Calculated properties

rev-vdW-DF2//r2SCAN+rVV10 predicts that the reaction AlH3(NMe3) → AlH3* + NMe3 (AlH3(NMe3) = trihydrido(trimethylamine)aluminium) on methylated amorphous SiO2 as a model for SiOCH, with 2.8 Si–CH3 nm⁻² and 1.4 OH nm⁻² (cell footprint 1.45 nm²) (remark: not checked against measurements; one patch of a glass that a learned potential made; the slab may have a lower form) has an E(adsorbed products) − E(separated reactants) of -0.11 eV, a ΔE_rxn (separated reactants → separated products) of 0.39 eV and a gaseous product desorption energy of 0.50 eV.
r2SCAN-D4//PBE0-D3(BJ) predicts that the gas-phase reaction AlEt2Cl → AlHEtCl + C2H4 (remark: the same calculation in ωB97M-V missed its lab check; the saddle lies below the separated products) has an enthalpy of activation at 298 K (one step) of 120.9 kJ/mol.
ωB97M-V//ωB97X-D3(BJ) predicts that the reactant complex of the gas-phase ligand exchange MoO2F2 + Zn(C2H5)2 → MoO2(C2H5)F + Zn(C2H5)F (singlet) (remark: not checked against measurements) has a relative enthalpy at 298 K (vs. separated reactants) of -16.8 kJ/mol.
r2SCAN+rVV10 with HSE06 band edges + a hydrogenic model with r2SCAN's band mass gives Nb on W's site in 2H-WSe2 (P63/mmc) (remark: less sure for a partly filled d or f shell; this method missed its lab check) a (0/-) defect level above the top of the valence band of 0.09 eV and a (0/-) defect level below the bottom of the conduction band of 1.41 eV.